Calculated properties

rev-vdW-DF2//r²SCAN+rVV10 run on Si(100)-(2×1), with one Cl on each dimer atom, etch step (*Si)2(*SiCl)Si• + CHF3(g) → (*Si)2(*SiCl)SiF + CHF2(g) (the dangling bond taking F from CHF3), 1.18 nm² cell (remark: not checked against measurements) finished: adsorption energy ΔE_ads of the unreacted species (more negative = more strongly bound) = -0.17 eV, ΔE_rxn with reactants and products at infinite separation = -0.22 eV, energy of reaction from infinitely separated reactants to surface-bound products prior to desorption = -0.34 eV, desorption energy of the gas-phase product = 0.12 eV